Compound & Space group & Functional & Result \\
\hline
C$_{10}$H$_8$CoN$_6$O$_4$S$_2$ & #2 & r2SCAN+rVV10 shifted to the HSE06 gap & refractive index at long wavelengths 2.03; electronic permittivity 4.14; refractive index at 589 nm 2.24; birefringence at long wavelengths 0.533; birefringence at 589 nm 0.692; onset of direct absorption at 1 per μm 2.19 eV \\
Cs$_3$Sr(BO$_3$)$_2$ & #164 & r2SCAN & plasma frequency 0.66 eV; rms Fermi velocity 0.81 ×10⁵ m/s; resistivity times mean free path 93.0 ×10⁻¹⁶ Ω m²; lowest plasma frequency 0.13 eV; highest plasma frequency 0.80 eV; resistivity times mean free path along best axis 63.0 ×10⁻¹⁶ Ω m² \\